DFT results

According to rev-vdW-DF2, the decomposition of surface-bound RuO₄ to surface-bound RuO₃ and oxygen adatom on Ru(10-15) (remark: this method missed its lab check; it probably has a faster way to split) has an activation barrier from the adsorbed reactant of 0.10 eV and an energy of the transition state relative to the gas-phase reactant of -6.46 eV.

According to RPBE//rev-vdW-DF2, CH₃CH₂C* → CH₃CHC* + H* on C49 TiSi₂(021) (Si-terminated, a < c < b setting) has an activation barrier from the adsorbed reactant of 1.23 eV.

At the RPBE//rev-vdW-DF2 level, the surface reaction POF₃(a) → PF₃(a) + O(a) on Ir(111) at a pre-existing PF₃ coverage of 2.9 nm⁻² (cell cross-section 1.03 nm^2) (remark: the reactant is unbound in this method, so this means little) shows an activation barrier from the adsorbed reactant of 0.03 eV.

According to RPBE//rev-vdW-DF2, the formation of NH* and N* from NHN* on the Mo/N-terminated β-Mo₂N(001) slab has an activation barrier from the adsorbed reactant of 1.05 eV.

At the RPBE//rev-vdW-DF2 level, the decomposition of chemisorbed or physisorbed SiH₃I to surface-bound SiH₃ and I on Si/Ti-terminated Ti₅Si₃(0001) (remark: its magnetic state may differ from rev-vdW-DF2's; the program warned about an electronic state; an adsorbate has partly split; it probably has a faster way to split) shows an activation barrier from the adsorbed reactant of 0.42 eV.

At the optB88-vdW//rev-vdW-DF2 level, the reaction SiH3OC(CH3)(CHC(CH3)(O))* → SiH2OC(CH3)(CHC(CH3)(O))* + H* on Mo(110) (remark: the same calculation in rev-vdW-DF2 missed its lab check; a lower, chelated state may have been missed; it probably has a faster way to split) shows an activation barrier from the adsorbed reactant of 0.06 eV.

At the rev-vdW-DF2 level, the reaction CH3C* → CH3* + C* on Si-terminated Mo5Si3(110) (remark: this method missed its lab check) shows an activation barrier from the adsorbed reactant of 2.29 eV.

At the r²SCAN+rVV10//rev-vdW-DF2 level, the decomposition of chemisorbed or physisorbed RhHCl₂ to surface-bound RhCl₂ and H on Al/Rh-terminated RhAl(110) (remark: the same calculation in rev-vdW-DF2 missed its lab check) shows an activation barrier from the adsorbed reactant of 0.27 eV.

According to optB88-vdW//rev-vdW-DF2, the reaction CpH* → (Cp)* + H* on Si-terminated ZrSi2(021) (axes c < a < b) (remark: the same calculation in rev-vdW-DF2 missed its lab check) has an activation barrier from the adsorbed reactant of 1.03 eV and an energy of the transition state relative to the gas-phase reactant of -0.41 eV.

At the r²SCAN+rVV10//rev-vdW-DF2 level, the reaction Mo(N(CH3)2)2* → Mo(N(CH3)2)* + N(CH3)2* on Si-terminated hexagonal MoSi2(10-11) (remark: the same calculation in rev-vdW-DF2 missed its lab check; only an estimate, as no saddle converged) shows an activation barrier from the adsorbed reactant of 0.40 eV.

According to rev-vdW-DF2, the decomposition of surface-bound (CH₃)₃CNH to surface-bound (CH₃)₃CN and hydrogen adatom on W(110) (remark: this method missed its lab check) has an activation barrier from the adsorbed reactant of 0.29 eV.

According to RPBE//rev-vdW-DF2, the reaction Ta((CH3)3CN)(NH2)* → Ta((CH3)3CN)(NH)* + H* on N-terminated ε-TaN(10-11) (remark: the barrier may be too low, as DFT didn't follow the whole path) has an activation barrier from the adsorbed reactant of 1.09 eV.

According to rev-vdW-DF2, scission of chemisorbed SiClF into adsorbed SiCl and adsorbed F on CsCl-type RuSi(110) with Ru/Si termination (remark: this method missed its lab check) has an activation barrier from the adsorbed reactant of 0.76 eV.

At the optB88-vdW//rev-vdW-DF2 level, the reaction H2* → 2 H* on Ni/Si-terminated NiSi(111) precovered with 2.6 Si per nm² (1.16 nm² cell) (remark: the same calculation in rev-vdW-DF2 missed its lab check on clean surfaces' barriers) shows an activation barrier from the adsorbed reactant of 0.57 eV, a reverse activation barrier from the separately adsorbed products of 1.20 eV and an energy of the transition state relative to the gas-phase reactant of 0.49 eV.

According to RPBE//rev-vdW-DF2, the reaction Al(Me-amd)Cl* → Al(Me-amd)* + Cl* on Al-terminated RuAl(100) (Me-amd: N,N'-dimethylacetamidinate) has an activation barrier from the adsorbed reactant of 0.51 eV.

According to r²SCAN+rVV10//rev-vdW-DF2, the reaction RhO(MeCp)* → RhO* + (MeCp)* on Rh(211) (remark: the same calculation in rev-vdW-DF2 missed its lab check; the slab's lower magnetic state isn't used) has an activation barrier from the adsorbed reactant of 0.79 eV.